Calculated properties

Task: estimate the PBEsol ΔSCF on r2SCAN+rVV10 geometries result for a surface Ru atom (bonded to 9 Ru, and to F of the adsorbate; level with the adsorbate-free surface's top heavy atom; one of 11 alike) beside the adsorbed product of the step WF4* → WF3* + F* (earlier: WF6 dissociates at its bond to F, then the fragment gives F to the face) on bare Ru(0001) (coverage 0.99 per nm²) (remark: its lab check passed, but had no case like this; the product may have lower forms).
Answer: ruthenium 3d5/2 electron binding energy below the Fermi level after calibration against a single experimental peak 279.78 eV and Ru 3d5/2 binding energy shift relative to the substrate peak -0.21 eV

Q: What does RPBE ΔSCF on r2SCAN+rVV10 geometries give for a surface Ru atom (bonded to 6 Al and 4 Ru, and to O of the adsorbate; level with the adsorbate-free surface's top heavy atom) beside reacted SiMe3(OMe) (split into C3H9OSi (on Al and Ru) and CH3 (on Al and Ru)) on clean RuAl(110) slab (coverage 1.00 per nm²) (remark: its lab check passed, but had no case like this; its calibration, in a metal, may not carry over; other products may be lower)?
A: The ruthenium 3d5/2 electron binding energy below the Fermi level after calibration against a single experimental peak is 278.65 eV.

Q: What does PBEsol ΔSCF on r2SCAN+rVV10 geometries give for a Ru atom (in a molecule with no bond to the surface; bonded to 10 C) of intact adsorbed RuCp2 on non-crystalline SiO2 carrying 4.1 OH per nm² of surface (coverage 0.69 per nm²) (remark: its lab check passed, but had no case like this; one small patch, and a learned potential made the glass; the surface is metastable, as it has a lower form; its calibration, in a metal, may not carry over; less sure for a transition metal in a compound)?
A: The Ru 3d5/2 core-electron binding energy (CEBE) from the adsorbate-free substrate's vacuum level on a scale anchored to one measured line is 285.95 eV.